Computed values

amorphous SiO2 with a surface OH density of 4.1 nm⁻², Cl atom (bonded to In; one of 2 alike) of intact adsorbed InCl3, surface coverage 0.69 nm⁻² by r2SCAN ΔSCF on r2SCAN+rVV10 geometries (remark: not checked against measurements; one small patch, and a learned potential made the glass; the surface is metastable, as it has a lower form) => core-level Cl 2p3/2 binding-energy shift (relative to Cl bonded to In in gaseous InCl3) -1.26 eV, initial-state part of the Cl 2p3/2 shift (relative to Cl bonded to In in gaseous InCl3) -0.73 eV, final-state (screening) part of the Cl 2p3/2 shift (relative to Cl bonded to In in gaseous InCl3) -0.53 eV
bare Ru(0001), Cl atom (bonded to 3 Ru of the surface; one of 3 alike) of reacted Si2Cl6 (split into ClSi (on Ru), 3 × Cl (on Ru) and Cl2Si (on Ru)), coverage 0.99 per nm² by RPBE ΔSCF on r2SCAN+rVV10 geometries (remark: not checked against measurements; other products may be lower) => core-level Cl 2p3/2 binding-energy shift (relative to Cl bonded to Si in gaseous Si2Cl6, after adding the adsorbate-free surface's work function) -2.52 eV
O-covered Mo(110) (0.50 ML, threefold sites, 2×1), Cl atom (in Cl4Mo; bonded to Mo; one of 2 alike) of reacted MoCl5 (split into Cl4Mo (on Mo and O) and Cl (on Mo)), surface coverage 0.89 nm⁻² by PBEsol ΔSCF on r2SCAN+rVV10 geometries (remark: not checked against measurements; other products may be lower) => core-level Cl 2p3/2 binding-energy shift (relative to Cl bonded to H in gaseous HCl, after adding the adsorbate-free surface's work function) -4.53 eV